- AlInN₂ [#156], (112̄0)-oriented surface, slab thickness = 5.0 Å: HSE06@PBE EA 4.18 eV
- sodium carbide [#71]: DFT-r2SCAN ⟨ε∞⟩ 2.523, n∞ (orientational average) 1.588
- MoW₆N₇ [#8], neutral N vacancy (site 4 of 7), supercell size: 42 atoms, reference: pure elements: DFT-r2SCAN (remark: doubtful: it includes the strain energy of another functional's geometry) energy of formation -0.21 eV
- Sc2CdS4 [I41/amd], Ca substituting for Cd, 1 in 4: DFT-PBEsol ΔE_sub -2.54 eV
- Mo₃W₃B₂P₂ [#38]: DFT-PBEsol volume per atom 12.6 Å³/atom
- cubic STO, Ti-site Sb, site fraction 1/7: DFT-r2SCAN lattice parameter a 3.933 Å, average distance from the impurity site to the 6 nearest atoms 1.962 Å, per-atom volume change ΔV/V0 1.489 %
- Cu₂Ni [#225]: DFT-PBEsol computed bandgap 0.00 eV
- ZrCs₂Br₃I₃ [#160], neutral Zr vacancy, 36 atoms/cell: DFT-r2SCAN average outward displacement of the defect's nearest neighbors -0.071 Å, largest displacement magnitude among host-lattice atoms 1.747 Å